According to HSE06 on r²SCAN geometries, an O atom (bonded to 1 In, 2 Ga and 1 Zn; 3.51 Å from the defect) at interstitial H (charge -1; as H on metal; nearest metals In at 1.8 Å, Zn at 2.0 Å, Zn at 2.5 Å, Ga at 3.2 Å and Zn at 3.2 Å) in a-InGaZnO$_{4}$ (cooling rate 270 K/ps) (remark: such values missed their lab check; a learned potential made the glass; usually not the lowest form at this charge; includes a lasting rearrangement of the glass) has a ¹⁷O NMR quadrupolar coupling parameter C_Q of 2.95 MHz.